First-principles data

## alpha-quartz SiO2 in P3221, Ga on Si's site next to interstitial Cu, charge +1, spin 1/2, about C1 symmetry, nucleus: Cu with 4 O at 1.85 to 2.37 Å, part of the defect and with the most spin
PBEsol on HSE06 geometries results
remark: not checked against measurements
⁶³Cu quadrupole coupling constant C_Q: 52.3 MHz